First-principles data

[r2SCAN+U] tetragonal SrYCuFeO5 (space group P4mm): magnetic moment = 0.00 μB/atom
[r2SCAN+U+rVV10] MnBr2 (space group P-3m1): shear modulus = 12 GPa, Young's modulus = 31 GPa
[r2SCAN+rVV10] Ge2Sb2Se7 (space group Cmcm): formation energy = -0.26 eV/atom
[r2SCAN] Pt2Au2IrO5 (space group Pmn21) (remark: the magnetic order is undecided): largest atomic moment = 0.13 μB, magnetisation = 0.02 T, size of the spin polarisation at Fermi level = 0.00 %, lead of parallel spins over the best other order = 2 meV per magnetic atom
[GW (G₀W₀@r2SCAN)] CsRbSc6In6(NO2)2F40 (space group P-1), start: r²SCAN: computed band gap = 8.73 eV
[r2SCAN] Au2ScRuO6 (space group Imma): formation energy = -1.34 eV/atom
[r2SCAN] tetragonal SrHI (space group P4/nmm): magnetic moment = 0.00 μB/atom
[r2SCAN] orthorhombic Sc2AlN3 (space group Cmc21): volume = 10.9 Å³/atom
[r2SCAN+U] triclinic RuV2O5 (space group P1): formation energy = -2.05 eV/atom
[r2SCAN+rVV10] RuPd3P5 (space group Pc): density = 6.82 g/cm³, energy above competing phases = 76 meV/atom, cohesive energy = 4.69 eV/atom, states at Fermi level = 0.20 per eV per atom
[r2SCAN] orthorhombic Ba2WPN5 (space group Pnma): formation energy = -0.98 eV/atom
[spin-polarised G₀W₀@HSE06] orthorhombic NiN2O2F4 (space group Pnnm): margin from the conduction edge up to the lowest empty d level by G0W0 from HSE06 = 4.39 eV
[HSE06] rhombohedral Fe3MoO6 (space group R-3) (remark: the magnetic order is undecided): magnetic moment = 1.20 μB/atom
[r2SCAN+U] tetragonal Sr2CoPdO4 (space group I4/mmm): magnetic moment = 0.00 μB/atom
[r2SCAN] Ti8Si (space group C2/c): largest atomic moment = 0.47 μB, magnetisation = 0.00 T, size of the spin polarisation at Fermi level = 0.00 %, lead of parallel spins over the best other order = -5 meV per magnetic atom
[r2SCAN+rVV10] rhombohedral LaCu3O2(CO3) (space group R3m): formation energy = -1.63 eV/atom
[r2SCAN] hexagonal YMn2Fe3 (space group P6mm): density = 6.47 g/cm³, energy above competing phases = 128 meV/atom, cohesive energy = 4.02 eV/atom, states at Fermi level = 0.89 per eV per atom
[r2SCAN] monoclinic U3N5 (space group P21/c): density = 11.32 g/cm³, energy above competing phases = -10 meV/atom, cohesive energy = 6.72 eV/atom
[r2SCAN+rVV10] Ir8W7Se36 (space group P3), no spin: density = 8.75 g/cm³, cohesive energy = 4.69 eV/atom
[HSE06+D3] triclinic Y2ZrGeSe6 (space group P-1): magnetic moment = 0.00 μB/atom
[r2SCAN+U] orthorhombic CaAgCoF6 (space group Pca21): formation energy = -2.65 eV/atom
[r2SCANh] monoclinic LiAlH4 (space group P21/c): formation energy = -0.24 eV/atom [expt.: LiAlH4 (monoclinic, P21/c): formation enthalpy -117 kJ/mol (298.15 K)]
[r2SCAN+rVV10] tetragonal TiTa2O7 (space group I-4m2): density = 6.65 g/cm³, energy above competing phases = 34 meV/atom, cohesive energy = 7.33 eV/atom
[r2SCAN] CsLiMgH4 (space group R3m): formation energy = -0.34 eV/atom